Calculated properties

At the r²SCAN level, Ca3La4 (I4/mmm) shows a net magnetic moment μ of 0.00 μ_B/atom. At the r²SCAN level, B2CrMn (Amm2) shows a rigidity modulus of 214 GPa, an elastic modulus of 504 GPa, a Poisson ratio of 0.18, a ρ of 6.37 g/cm3, a bulk modulus of 258 GPa and an elastic anisotropy (universal index) of 0.07.